DFT results

BaRuZnP (P4/nmm), (100) surface, d_slab = 4.0 Å by DFT-r2SCAN => work function Φ 3.3 eV
Ta2BSe2, P substituting for Se in a sheet, 1 in 14 by TASK (remark: doubtful) => work function Φ 5.1 eV
AgSnBi (R-3m), (11-20) surface, d_slab = 6.7 Å by DFT-PBEsol => work function Φ 4.1 eV
ScTiIr (P-62m), (10-10) surface, d_slab = 3.8 Å by DFT-r2SCAN => work function Φ 3.0 eV
SrRh2Sn2 (I4/mmm), (101) surface, d_slab = 4.1 Å by MS-PBEl => work function Φ 4.3 eV
Sc5HfN4 (C2/m), (100) surface, d_slab = 20.2 Å by DFT-r2SCAN => work function Φ 2.6 eV
HfPdNiAl (P-6m2), (11-20) surface, d_slab = 8.3 Å by DFT (LDA) => work function Φ 4.4 eV
InSb2Se (R3m), 2D slab, 2 layers thick by DFT-r2SCAN (remark: doubtful) => work function Φ 5.3 eV
Ti2SnN, slab model of the (11-20) surface, about 8 Å thick, orientation given in the ordered crystal's axes, with lead in place of the outermost tin by DFT-r2SCAN => work function Φ 3.6 eV
LaRuAsO (P4/nmm), (100) surface, d_slab = 8.2 Å by DFT (LDA) => work function Φ 3.9 eV
Nb2WMo4 (Fmm2), (100) surface, d_slab = 4.7 Å by DFT-PBEsol => work function Φ 4.0 eV
U2Fe2Sn (P4/mbm), (100) surface, d_slab = 3.6 Å by vdW-DF-cx+SOC => work function Φ 3.3 eV
Zr5In3 (Fmmm), (110) surface, d_slab = 5.1 Å by DFT-PBEsol => work function Φ 4.2 eV
RhAsP (P2_1/c), (001) surface, d_slab = 8.2 Å by DFT-HSE06 => work function Φ 5.0 eV
Sr2Cu2CoO2S2 (I4/mmm), (100) surface, d_slab = 7.6 Å by DFT (LDA) => work function Φ 4.1 eV
IrCu (P4/nmm), (110) surface, d_slab = 7.7 Å by DFT-HSE06 => work function Φ 5.1 eV
CmO2 (Fm-3m), (311) surface, 9.7 Å film by DFT-PBEsol (remark: doubtful) => work function Φ 4.7 eV
SrSc4Ni5 (P4/mmm), (110) surface, d_slab = 9.0 Å by r²SCAN+rVV10 => work function Φ 3.2 eV
SrMg2Pt (R3m), (11-20) surface, d_slab = 11.5 Å by r²SCAN+SOC => work function Φ 3.2 eV
Y3CoTe (P2_1/m), (110) surface, d_slab = 3.5 Å by DFT-r2SCAN => work function Φ 2.7 eV
Mo2Al (P-3m1), (10-11) surface, d_slab = 4.4 Å by DFT-HSE06 => work function Φ 3.8 eV
Ti3Cu2Al4 (C2/m), (001) surface, 13.5 Å film by BEEF-vdW => work function Φ 4.4 eV
SrCaAu2Zn2 (P-3m1), (11-20) surface, d_slab = 11.3 Å by HSE12s => work function Φ 3.3 eV
MgY8S4 (I4/m), (101) surface, 7.3 Å film by DFT-HSE06 => work function Φ 3.1 eV